DFT results

With r2SCAN, we obtain for intermetallic MnFe [P-6m2, no. 187] (P-6m2 order with 56% unlike pairs) a crystallographic density D_x of 8.983 g cm⁻³, an average nearest-neighbor distance of 2.280 angstrom, a lattice parameter a of 3.833 angstrom and a unit-cell edge length c of 4.830 angstrom.